harmonic transition-state theory on r2SCAN+rVV10//rev-vdW-DF2 gives CHCHCHCO(ads) → CHCHCH(ads) + CO(ads) on Rh(211) (remark: the same calculation in rev-vdW-DF2 missed its lab check on barriers; the slab's lower magnetic state isn't used) a log10(kf/s⁻¹) at 200 °C of 7.1, a log10(kf/s⁻¹) at 300 °C of 8.4, a log10(kf/s⁻¹) at 400 °C of 9.2 and a log10(k_rev/s⁻¹) at 300 °C, per site at unit coverages of -0.3.
harmonic transition-state theory on RPBE//rev-vdW-DF2 predicts that the surface reaction BH2OC(CH3)(CHC(CH3)(O))_ads → acac_ads + BH2_ads on Mo(111) (acac: acetylacetonate) has a log10(kf/s⁻¹) at 200 °C of 10.2, a log10(kf/s⁻¹) at 300 °C of 10.7, a log10(kf/s⁻¹) at 400 °C of 11.0, a log10(k_rev/s⁻¹) at 300 °C, per site at unit coverages of 3.2 and a log₁₀ of the surface reaction probability per collision from the gas phase at 300 °C of 0.0.
harmonic transition-state theory on r2SCAN+rVV10//rev-vdW-DF2 predicts that the reaction CHNC* → CH* + CN* on Ni-terminated δ-Ni2Si(100) (axes b < a < c) (remark: the same calculation in rev-vdW-DF2 missed its lab check on barriers) has a log10(kf/s⁻¹) at 200 °C of 8.0, a log10(kf/s⁻¹) at 300 °C of 8.9, a log10(kf/s⁻¹) at 400 °C of 9.6 and a log10(k_rev/s⁻¹) at 300 °C, per site at unit coverages of 1.8.
harmonic transition-state theory on RPBE//rev-vdW-DF2 predicts that CH4* → CH3* + H* on Ru(10-15) has a log10(kf/s⁻¹) at 200 °C of 6.3, a log10(kf/s⁻¹) at 300 °C of 7.3, a log10(kf/s⁻¹) at 400 °C of 8.0, a log10(k_rev/s⁻¹) at 300 °C, per site at unit coverages of 4.3 and a log₁₀ of the surface reaction probability per collision from the gas phase at 300 °C of -7.5.
harmonic transition-state theory on RPBE//rev-vdW-DF2 predicts that the reaction CH3CH(CH3)NC(CH3)NC(CH2)CH3* + O* → CH3CH(CH2)NC(CH3)NC(CH2)CH3* + OH* on Cu(111) has a lg(kf/s⁻¹) at 200 °C, site-normalised, unit coverages of -1.3, a lg(kf/s⁻¹) at 300 °C, site-normalised, unit coverages of 1.0, a lg(kf/s⁻¹) at 400 °C, site-normalised, unit coverages of 2.6 and a log10(k_rev/s⁻¹) at 300 °C, per site at unit coverages of 3.9.
harmonic transition-state theory on r2SCAN+rVV10//rev-vdW-DF2 predicts that the reaction CHCC(C)CHCHC* + O* → CCHCHC(C)CC* + OH* on the Ir(211) surface (remark: the same calculation in rev-vdW-DF2 missed its lab check on barriers) has a lg(kf/s⁻¹) at 200 °C, site-normalised, unit coverages of -3.2, a lg(kf/s⁻¹) at 300 °C, site-normalised, unit coverages of -0.4, a lg(kf/s⁻¹) at 400 °C, site-normalised, unit coverages of 1.6 and a log10(k_rev/s⁻¹) at 300 °C, per site at unit coverages of 1.3.
harmonic transition-state theory on optB88-vdW//rev-vdW-DF2 gives SiFI2(a) → SiFI(a) + I(a) on the (110) face of CsCl-prototype RuSi terminated by both Ru and Si (remark: the same calculation in rev-vdW-DF2 missed its lab check on barriers) a log10(kf/s⁻¹) at 200 °C of 9.4, a log10(kf/s⁻¹) at 300 °C of 10.0, a log10(kf/s⁻¹) at 400 °C of 10.5 and a log10(k_rev/s⁻¹) at 300 °C, per site at unit coverages of 10.7.
harmonic transition-state theory on RPBE//rev-vdW-DF2 predicts that SiH3Br(ads) → SiH3(ads) + Br(ads) on Si-terminated tetragonal MoSi2(112) (remark: the reactant is unbound in this method, so this means little) has a log10(kf/s⁻¹) at 200 °C of 7.8, a log10(kf/s⁻¹) at 300 °C of 8.5 and a log10(kf/s⁻¹) at 400 °C of 8.9.